{"formula": "Zn₃InAlO₆ (zinc indium aluminum oxide)", "sg": "R3m, No. 160", "case": "pressurized to 6 GPa", "xc": "DFT (PBEsol)", "atomic volume [Å³ per atom]": 11.5}
{"formula": "Sr2TiPbO6", "sg": "P4/mmm", "xc": "SevenNet-0 (machine-learned potential)", "atomic volume [Å³ per atom]": 14.0}
{"formula": "AgLi₇O₄ (silver lithium oxide)", "sg": "Cm, No. 8", "xc": "SevenNet-0 (machine-learned potential)", "bulk modulus B0 [GPa]": 65}
{"formula": "W₆YP₄Cl₄", "sg": "P-1, No. 2", "case": "-1.6% [010] uniaxial strain", "xc": "DFT (PBE)", "maximum first-shell bond length around tungsten [Å]": 3.069, "average strain perpendicular to the loading direction [%]": 0.254}